First-principles data

Task: estimate the PBE0 result for a Zn–N defect pair (Zn_Al–N_O) in sapphire (Al2O3) (remark: N_O–Zn_Al(+4) may not be converged).
Answer: binding energy (positive if they attract) (N_O(+3) + Zn_Al(+1) → N_O–Zn_Al(+4)) 1.69 eV

Q: What does DFT-r2SCAN give for a (100) slab of Rh3 Si4 (No. 62) (terminated by Rh over Si)?
A: The outer atoms move out from slab middle (Rh) is -0.12 Å.